DFT results

At the r2SCAN on r2SCAN+rVV10 geometries level, a surface Al atom (bonded to 4 O, and to Cl of the adsorbate; 3.1 Å below the adsorbate-free surface's top heavy atom) beside reacted HfCl4 (split into Cl3Hf (on F and O) and Cl (on Al)) on a-Al2O3 with F coverage of 7.2 nm⁻² (adsorption density 0.90 nm⁻²) (remark: one small patch, and a learned potential made the glass; the surface is metastable, as it has a lower form; other products may be lower) shows a net Bader charge of the aluminum atom in the ground state of 2.48 e and a Bader charge of Al with the core hole (hole charge included) of 2.88 e.